We ran HSE06 hybrid DFT on AgP3Se6 (No. 5) and found that its computed E_gap is 1.48 eV.